Calculated properties

| compound | symmetry | case | functional | remark | result | measured |
|---|---|---|---|---|---|---|
| ordered Ga₀.₇₅Al₀.₂₅As | No. 115 | - | GFN1-xTB (tight binding) | - | V/N 23.4 Å³/atom | - |
| Bi₂SeTe₂ | No. 166 | - | PBE+D3(BJ) | - | E_f -0.30 eV per atom | formation enthalpy = -112 kJ/mol |
| TiGeO₄ | No. 65 | +1% equibiaxial strain in (100) | GGA-PBE | without LO-TO splitting | maximum zone-center phonon frequency (no LO-TO splitting) 753 1/cm | - |
| CsCl-type MnNi | - | -3% uniaxial deformation along [111] | MEAM (force field) | - | energy relative to the unstrained structure 8.126 meV atom⁻¹; tension-positive uniaxial stress -7.604 GPa | - |
| Li₂LaCd intermetallic | No. 225 | - | RPBE+D3 | - | E_f -0.18 eV per atom | - |
| Mn₃Co₃Pt₂ intermetallic | No. 99 | +1% equibiaxial strain in (001) | r²SCAN | not the ground state; doubtful | energy relative to the unstrained structure 0.707 meV atom⁻¹ | - |
| ordered W₀.₅Mo₀.₅Co₃ | No. 123 | - | TPSS | - | mean density of states in a window of roughly ±0.2 eV centred on E_F 0.558 states/eV per atom; electron spin polarization in an energy window around E_F -20.97 %; maximum spin magnetic moment on a single atom 0.394 μ_B | - |
| VN (vanadium nitride) | No. 187 | cell parameters taken from NbN | GGA-PBE | without LO-TO splitting | maximum zone-center phonon frequency (no LO-TO splitting) 367 1/cm | - |
| SnMoS₄ (tin molybdenum sulfide) | - | isolated sheet | GGA-PBEsol | - | mean density of states in a window of roughly ±0.2 eV centred on E_F 0.383 states/eV per atom | - |
| Ti₂AlN (titanium aluminum nitride) | No. 194 | - | PBEsol+SOC | - | theoretical E_gap 0.00 eV | band gap = 0 eV (MAX phase, a metal, no gap) |
| Sb2O5 | P21/c | - | r²SCAN | doubtful | theoretical smallest direct gap 1.045 eV | - |
| Ge₂SbScS₅ | No. 156 | - | rev-vdW-DF2 | - | volumetric mass density 4.079 g/cm³; mean NN distance 2.629 Å; a 3.808 Å; unit-cell parameter c 15.30 Å; average distance from the S site to its first coordination shell 2.705 Å | - |
| MoSSe | - | sheet, +1.2% uniaxial strain along a shortest lattice vector | GGA-PBE | - | minimum optical phonon frequency ω_min at the Γ point (imaginary modes negative) 198.6 1/cm | - |
| VAg3 | Pm-3m | +1% uniaxial strain along [111] | PW91 | - | net magnetization 0.87 μB per atom | - |
| awaruite (Ni₃Fe) | - | - | SevenNet-0 (machine-learned potential) | - | B_0 174 GPa | - |
| Bi2Se3 | Pnma | +1% biaxial strain in the (100) plane | CHGNet 0.3.0+D3(BJ) (machine-learned potential) | - | energy relative to the unstrained structure 0.531 meV atom⁻¹; direction-averaged in-plane stress σ_ip (positive for tension) 0.316 GPa | - |
| BC8 Sn | - | - | PBEsol+D3(BJ) | - | mean density of states in a window of roughly ±0.2 eV centred on E_F 0.299 states/eV per atom | - |
| In₂Te₅ (indium telluride) | No. 87 | - | PET-MAD-S 1.6 (machine-learned potential) | - | C44 9.73 GPa; Poisson's ratio (Hill) 0.198; longitudinal sound speed in the polycrystalline material 2.399 km/s; transverse acoustic velocity v_T in polycrystalline form 1.472 km/s; Debye temperature from elastic constants 146.3 K | - |
| GeSiO4 | Cmmm | - | LDA | - | V/N 8.4 Å³/atom | - |
| TlYS2 | R-3m | - | r²SCAN | - | theoretical E_gap 1.78 eV | - |
| Pb₂SbNbO₆ | No. 38 | - | AM05 | - | V/N 16.5 Å³/atom | - |
| Tm₃CoAl₅ intermetallic | No. 148 | - | GGA-PBE | - | a 8.074 Å; unit-cell parameter c 18.45 Å | - |
| MgZn₂O₃ (magnesium zinc oxide) | No. 8 | +2% uniaxial deformation along [010] | GGA-PBE | - | a 11.86 Å; lattice parameter b 3.363 Å; unit-cell parameter c 7.692 Å; volumetric mass density 4.537 g/cm³; mean NN distance 1.999 Å; shortest center-to-vertex distance in the Zn coordination polyhedron 2.001 Å | - |
| MoS₂ (molybdenum sulfide) | - | isolated sheet | GGA-PBEsol | - | electron affinity (EA) 4.15 eV | - |
| PtLiSi (platinum lithium silicide) | No. 216 | - | GGA-PBEsol | - | mean density of states in a window of roughly ±0.2 eV centred on E_F 0.436 states/eV per atom; average band velocity magnitude at E_F 8.354 10⁵ m/s | - |
| HgSnSeTe | No. 25 | +3% uniaxial deformation along [010] | PBE+SOC | - | mean density of states in a window of roughly ±0.2 eV centred on E_F 0.186 states/eV per atom; average band velocity magnitude at E_F 6.120 10⁵ m/s; energy relative to the unstrained structure 6.749 meV atom⁻¹; tension-positive uniaxial stress 2.201 GPa | - |
| ordered WS₁.₅Te₀.₅ | No. 26 | -3.6% uniaxial deformation along [100] | GGA-PBE | doubtful | electron effective mass 0.47 m_e | - |
| Al₂In₄P₅Sb | No. 6 | -1.5% uniaxial deformation along [001] | HSE06@PBE | - | theoretical smallest direct gap 1.061 eV | - |
| W3MoO12 | Amm2 | -2.4% uniaxial strain along [010] | r²SCAN | - | distance from O to its farthest first-shell neighbor 1.893 Å; mean transverse strain ε_trans 0.920 % | - |
| rocksalt VC | - | - | r²SCAN | - | B_0 322 GPa | - |
| InLiO (indium lithium oxide) | No. 123 | - | PBE+D3 | - | V/N 13.5 Å³/atom | - |
| InTe (indium telluride) | - | isolated sheet | PBE+D3(BJ)+SOC | - | theoretical E_gap 1.47 eV | - |